First-principles data

MgCdSi<sub>2</sub>P<sub>4</sub> in I-4, tetragonal / HSE06 (remark: doubtful: it includes the strain energy of another functional's geometry) / energy of mixing from MgSiP2 and CdSiP2 in the I-42d structure: -2.515 meV/atom